DFT results

We ran r²SCAN on a Re-on-Al substitution (Re_{Al}) in ordered In0.25Al0.75P [P-43m, cubic] (an ordered alloy) and found that its Re–P nearest-neighbour bond length for charge +2 is 2.32 Å, its rhenium displacement from the lattice site in the +2 charge state is 0.01 Å, its Re–P nearest-neighbour bond length for charge +1 is 2.32 Å, its rhenium displacement from the lattice site in the +1 charge state is 0.01 Å, its Re–P nearest-neighbour bond length for charge 0 is 2.32 Å and its rhenium displacement from the lattice site in the 0 charge state is 0.01 Å.